- lone Hf ad-atom on Cu(111): RPBE (remark: the same calculation in r2SCAN+rVV10 missed its lab check on metal adatoms) energy change on adsorbing an isolated atom on the surface (negative if bound) -3.499 eV
- isolated W adatom on Ta(110) under 3% biaxial tensile strain: RPBE (remark: the same calculation in r2SCAN+rVV10 missed its lab check on metal adatoms) energy change on adsorbing an isolated atom on the surface (negative if bound) -6.172 eV